We ran DFT-PBEsol on AgICl6 (Fm-3m) and found that its Voigt–Reuss–Hill shear modulus is 9.49 GPa, its E_Hill is 25.91 GPa, its C11 is 60.21 GPa, its C12 is 17.94 GPa, its C44 is 5.18 GPa and its VRH Poisson's ratio is 0.365.

We ran DFT-PBEsol on GeSi5N8 (F-43m) (-0.8% uniaxial strain along [111]) (remark: without LO-TO splitting) and found that its highest optical phonon frequency at Γ is 969 cm^-1.

We ran DFT-HSE06 on Cu2CdPbSe2Te2 (Fmm2) (at 2 GPa) and found that its atomic volume is 27.3 Å³ per atom.

When InSnSb (P3m1) ([0001] axis strained uniaxially by -0.75%) is calculated with DFT-r2SCAN, the atomic volume is 29.5 Å³ per atom.

When Co3Al2Ge2 (Immm) (+1% (100) biaxial strain, out-of-plane dimension fixed) is calculated with CHGNet 0.3.0 (machine-learned potential), the total energy per atom referenced to zero strain is 2.162 meV atom⁻¹ and the average in-plane normal stress (+ tensile, − compressive) is 2.648 GPa.

We ran HSE12 on ordered RuAl0.5Ga0.5 (P4/mmm) and found that its D(E) averaged from about 0.2 eV below to about 0.2 eV above EF is 0.617 states/eV per atom, its average Fermi velocity is 5.600 10⁵ m/s, its Voigt–Reuss–Hill shear modulus is 118.4 GPa, its E_Hill is 303.9 GPa, its C11 is 401.4 GPa and its C12 is 136.4 GPa.

When Hf5Ga2C3 (R-3m) (at 4 GPa) is calculated with DFT-r2SCAN, the a-axis lattice constant is 3.263 Å, the lattice parameter c is 49.22 Å, the volumetric mass density is 11.72 g/cm^3, the mean nearest-neighbour distance is 2.377 Å, the minimum first-shell distance around C is 2.218 Å and the longest C bond length in the first coordination shell is 2.335 Å.

We ran DFT-r2SCAN on Ti5SnIn2O2 (I4/mmm) and found that its D(E) averaged from about 0.4 eV below to about 0.4 eV above EF is 0.787 states/eV per atom and its highest Γ-point phonon frequency of the simulation cell is 542.5 cm^-1.

We ran DFT-PBEsol on TaWN2 (P-6) (remark: doubtful) and found that its room-temperature resistivity is 96.0 μΩ-cm.

We ran DFT-HSE06 on RbAgGaF5 (Pmmm) and found that its calculated minimum vertical band gap is 5.199 eV.

We ran DFT-r2SCAN on KHg2InSe4 (I222) (+1.5% [100]/[010] shear strain) and found that its total energy per atom referenced to zero strain is 0.302 meV atom⁻¹ and its tangential stress is 0.206 GPa.

When ordered Rb2PdAs0.5P1.5 (Pm) is calculated with DFT-r2SCAN, the volumetric mass density is 4.071 g/cm^3, the mean nearest-neighbour distance is 2.752 Å, the a-axis lattice constant is 6.650 Å, the unit-cell edge length b is 6.079 Å, the lattice parameter c is 7.982 Å and the lattice angle β of the conventional cell is 114.0 °.

We ran PET-MAD-S 1.6 (machine-learned potential) on CsHgInBr6 (P312) and found that its Voigt–Reuss–Hill shear modulus is 5.43 GPa, its E_Hill is 14.78 GPa, its C11 is 27.42 GPa, its C12 is 16.57 GPa, its C13 is 12.59 GPa and its C33 is 21.87 GPa.

We ran DFT-PBEsol on Hg5Se3Te2 (R3m) (on the lattice of Cd5Se3Te2) and found that its lowest optical-branch frequency at the BZ center (negative for an imaginary mode) is 14.20 cm^-1.

We ran DFT-PBEsol on In3B2As4Sb (R3m) (lattice parameters set to Ga3B2As4Sb values) and found that its D(E) averaged from about 0.2 eV below to about 0.2 eV above EF is 0.171 states/eV per atom.

When Y2RuPtZn (Imm2) is calculated with r2SCAN+rVV10, the D(E) averaged from about 0.2 eV below to about 0.2 eV above EF is 0.490 states/eV per atom.